DFT results

Q: What does N12 give for a neutral Nb vacancy (site 2 of 3) in Nb7Pt [R-3m] (32-atom cell, Pt-rich) (remark: doubtful: it includes the strain energy of another functional's geometry)?
A: The formation energy is 2.66 eV.

Q: What does DFT-PBEsol give for a neutral Zn-on-Ni antisite in ZnNi2Se4 [I41/amd] (28-atom cell, from the pure elements)?
A: The formation energy is 0.02 eV.

Q: What does DFT (r2SCAN) give for a neutral vacant S site (site 3 of 7) in monoclinic W3VS7Se [Pm] (24-atom simulation cell, with respect to the elemental phases) (remark: doubtful: it includes the strain energy of another functional's geometry)?
A: The formation energy is 3.02 eV.

Q: What does hybrid DFT (HSE06) give for a neutral vacant Ga site (site 2 of 5) in tetragonal Ca2Ga7Ge [P-4m2] (30-atom simulation cell, with respect to the elemental phases) (remark: doubtful: it includes the strain energy of another functional's geometry)?
A: The formation energy is 0.46 eV.

Q: What does r²SCAN+SOC give for a neutral Nb vacancy (next to 2 Ge and 12 Nb) in Nb8Ge [Fmmm] (36-atom cell, Ge-rich) (remark: doubtful: it includes the strain energy of another functional's geometry)?
A: The formation energy is 2.13 eV.

Q: What does PET-OMat-S (machine-learned potential) give for a neutral C interstitial in V3P [I-4] (32-atom cell, from the pure elements)?
A: The formation energy is 1.05 eV.

Task: estimate the DFT-PBEsol result for a neutral vacant Co site in monoclinic Sc2Co2Si [C2/m] (35-atom simulation cell, with respect to the elemental phases).
Answer: formation energy 1.58 eV

Q: What does SevenNet-l3i5 (machine-learned potential) give for neutral antisite Pt on the Sb sublattice in tetragonal Hf2FePtSb2 [I-42d] (24-atom simulation cell, with respect to the elemental phases)?
A: The formation energy is 0.46 eV.

Task: estimate the PET-OMat-S (machine-learned potential) result for a neutral vacant Ir site in monoclinic CuIrCl6 [C2/m] (32-atom simulation cell, with respect to the elemental phases) (remark: doubtful: it includes the strain energy of another functional's geometry).
Answer: formation energy 3.88 eV

Q: What does DFT-PBEsol give for a neutral native At interstitial in trigonal LaNiO6At [P312] (27-atom simulation cell, with respect to the elemental phases)?
A: The formation energy is 4.06 eV.

Q: What does rMS-RPBEl give for a neutral Ta-on-Mo antisite (next to 1 Mo and 7 Ta) in Ta4Mo3 [R-3m] (28-atom cell, Mo-rich) (remark: doubtful: it includes the strain energy of another functional's geometry)?
A: The formation energy is 0.75 eV.

Task: estimate the DFT (r2SCAN) result for neutral interstitial C in tetragonal Mg2Rh2Si [P4/mbm] (40-atom simulation cell, with respect to the elemental phases).
Answer: formation energy 1.63 eV

Task: estimate the DFT (r2SCAN) result for neutral antisite Pd on the Al sublattice in tetragonal Zr2Pd2Cu2GaAl [P-4m2] (32-atom simulation cell, with respect to the elemental phases).
Answer: formation energy 0.74 eV

Q: What does SOGGA11 give for a neutral vacant Ti site in tetragonal TiIr2In [P4/mmm] (32-atom simulation cell, with respect to the elemental phases) (remark: doubtful: it includes the strain energy of another functional's geometry)?
A: The formation energy is 3.38 eV.

Q: What does PET-OMat-S (machine-learned potential) give for a neutral vacant Te site in rhombohedral Mg2CdTeO6 [R3] (40-atom simulation cell, with respect to the elemental phases)?
A: The formation energy is 12.30 eV.

Q: What does hybrid DFT (HSE06) give for a neutral vacant As site in tetragonal YNbAsO [P4/nmm] (32-atom simulation cell, with respect to the elemental phases) (remark: doubtful: it includes the strain energy of another functional's geometry)?
A: The formation energy is 3.08 eV.

Task: estimate the DFT-PBEsol result for a neutral vacant Se site (site 1 of 7) in rhombohedral Cd6HgSe7 [R3m] (42-atom simulation cell, with respect to the elemental phases).
Answer: formation energy 2.63 eV

Task: estimate the r²SCAN+SOC result for neutral interstitial H in trigonal Zr2N [P-3m1] (supercell of 27 atoms, under nitrogen-rich conditions) (remark: doubtful: it includes the strain energy of another functional's geometry).
Answer: formation energy -1.25 eV

Task: estimate the r²SCAN+rVV10 result for neutral antisite Co on the Pd sublattice in hexagonal Co3PdNi2 [P-6m2] (54-atom simulation cell, with respect to the elemental phases) (remark: doubtful: it includes the strain energy of another functional's geometry).
Answer: formation energy -0.52 eV

Q: What does MS1 give for neutral interstitial H in cubic MoCr4Pt [F-43m] (24-atom simulation cell, with respect to the elemental phases) (remark: doubtful: it includes the strain energy of another functional's geometry)?
A: The formation energy is 0.41 eV.

Q: What does hybrid DFT (HSE06) give for a neutral Se vacancy (next to 4 Pd) in Pd5CuSe8 [I-4m2] (28-atom cell, from the pure elements) (remark: doubtful: it includes the strain energy of another functional's geometry)?
A: The formation energy is 1.13 eV.

Task: estimate the DFT (r2SCAN) result for a neutral vacant N site (next to 4 Sc and 2 Ti) in orthorhombic Sc3TiN4 [Cmmm] (32-atom simulation cell, with respect to the elemental phases).
Answer: formation energy 4.03 eV

Q: What does r²SCAN+D3(BJ)-ATM give for neutral interstitial O in tetragonal Ba3Ru4Ga4 [I-42m] (33-atom simulation cell, with respect to the elemental phases) (remark: doubtful: it includes the strain energy of another functional's geometry)?
A: The formation energy is -2.84 eV.

Task: estimate the DFT-PBEsol result for a neutral S vacancy (site 2 of 2) in HgZn4S2Te3 [R3m] (40-atom cell, from the pure elements).
Answer: formation energy 3.54 eV

Q: What does DFT-PBEsol give for neutral antisite Mg on the Sc sublattice in tetragonal MgSc2Hf [P4/mmm] (48-atom simulation cell, with respect to the elemental phases)?
A: The formation energy is 0.09 eV.

Q: What does OFR2 give for a neutral Au-on-Ni antisite in NiAu4Cu2 [I4/mmm] (28-atom cell, from the pure elements) (remark: doubtful: it includes the strain energy of another functional's geometry)?
A: The formation energy is 0.06 eV.

Task: estimate the DFT (r2SCAN) result for a neutral Ne interstitial in AuAg2In [P4/mmm] (32-atom cell, from the pure elements).
Answer: formation energy 3.51 eV

Q: What does r²SCAN+D3(BJ) give for a neutral La vacancy (16-fold site) in La5Ru3Al2 [I213] (40-atom cell, from the pure elements)?
A: The formation energy is 3.01 eV.

Task: estimate the DFT (LDA) result for a neutral vacant Ti site in rhombohedral TiNb3C2N2 [R3m] (32-atom simulation cell, with respect to the elemental phases) (remark: doubtful: it includes the strain energy of another functional's geometry).
Answer: formation energy 5.55 eV

Task: estimate the r²SCAN+rVV10 result for a neutral native Mn interstitial in trigonal MgMnTeO6 [P312] (27-atom simulation cell, with respect to the elemental phases) (remark: not the ground state).
Answer: formation energy -0.18 eV

Q: What does SCAN+rVV10 give for a neutral Ir vacancy (site 3 of 3) in W2Mo2Ir3Pt [Pmm2] (32-atom cell, from the pure elements) (remark: doubtful: it includes the strain energy of another functional's geometry)?
A: The formation energy is 4.05 eV.

Q: What does hybrid DFT (HSE06) give for a neutral N interstitial in Ba2AuIn3Al4 [P-4m2] (30-atom cell, from the pure elements) (remark: doubtful: it includes the strain energy of another functional's geometry)?
A: The formation energy is -0.18 eV.